Calculated properties

formula; system; method; remark; transition level below conduction band (+1/0) [eV]; transition level above valence band (+1/0) [eV]
substitutional nitrogen impurity (N_O) in an amorphous oxide of Ga and Zn in the atomic ratio 1:1; at the oxygen site bound to gallium at 1.85 and 1.89 Å and to zinc at 2.12 and 2.25 Å prior to defect formation; r2SCAN meta-GGA; "a learned potential made the glass; not checked against measurements, and a related check on crystals missed; a single hole may be bound too weakly; one site in one model; the holes would rather be in the valence band"; 1.74; -0.14